[Ce(C₂O₄)(OH)(H₂O)₄] species in an aqueous medium, distorted capped trigonal prismatic, doublet, ligand bound by 2 carboxyl O; ligand, in any protonation state: oxalate
functional: ωB97M-V/SMD//B3LYP-D4 with no outer waters
remark: a structure keeps a stray imaginary mode
lowest Wiberg bond order from Ce to the ligand's carboxyl O: 0.40
highest Wiberg bond order from Ce to the ligand's carboxyl O: 0.42
Wiberg bond order from Ce to hydroxide: 0.86
lowest Wiberg bond order from Ce to water: 0.25
highest Wiberg bond order from Ce to water: 0.27